Calculations on a C atom (in C12H31MoN4; bonded to N and 3 C; C-N 1.44 Å, C-C 1.54 Å) of the adsorbed product of the step O-H* + Mo(NtBu)2(NMe2)2 → O-Mo(NtBu)(NHtBu)(NMe2)2* on α-cristobalite SiO2(101) with 4.9 single silanols per nm² (coverage 0.61 per nm²) with PBEsol ΔSCF on r2SCAN+rVV10 geometries (remark: not checked against measurements; the product may have lower forms) yield a core-level C 1s binding-energy shift (relative to C bonded to N and 3 C in gaseous Mo(NtBu)2(NMe2)2) of 0.95 eV.